crystal & case & theory & remark & binding energy of the defect to the domain wall, positive for attraction [eV] \\
\hline
N in place of O at the 180° domain wall on (010) in polar orthorhombic (Pca21) Hf0.5Zr0.5O2 & with the tetragonal pattern kept and the polar layers in register, cations ordered in planes that alternate along c, at +1% biaxial strain across the polar axis, charge -1, defect at (0.25, 0.75, 0.25) of the non-polar parent's cell, 3-fold O site, one defect per 53 Å² of wall & LDA on r²SCAN+rVV10 geometries & not checked against measurements; the wall slides freely from some places; the wall is held partway through a step, so it depends on the defects' spacing; uncorrected for its images' field, which can attract the wall & 0.238 \\